DFT results

| crystal | system | theory | remark | result |
|---|---|---|---|---|
| near-interface C_O plus H in an a-SiO2/a-InGaZnO4 stack | within non-crystalline InGaZnO4, 2.2 Å from interface no. 2 | TASK | one site in one model; one charge is only metastable; the glass itself may hold the carrier; the passivant doesn't stay bonded at the defect; includes a wider rearrangement of the stack; an unsure charge correction; the same calculation in HSE06 missed its lab check | E(+5/+4) − EV, with EV of amorphous InGaZnO4 3.04 eV |
| Ga vacancy with added 2 H near the interface of amorphous Al2O3 on amorphous InGaZnO4 | within non-crystalline InGaZnO4, 2.2 Å from interface no. 1 | TASK | one site in one model; a metastable level in HSE06; the glass itself may hold the carrier; the passivant doesn't stay bonded at the defect; includes a wider rearrangement of the stack; an unsure charge correction; the same calculation in HSE06 missed its lab check | E(0/-1) − EV, with EV of amorphous InGaZnO4 0.28 eV |
| In_Hf point defect close to the interface of amorphous HfO2 on amorphous InGaZnO4 | 0.4 Å from interface 1 in a-HfO2, coordinated by 6 O | r2SCAN | one site in one model; a metastable level in HSE06; not converged with the cell's size; the same calculation in HSE06 missed its lab check | E(0/-1) − EV, with EV of amorphous InGaZnO4 0.56 eV |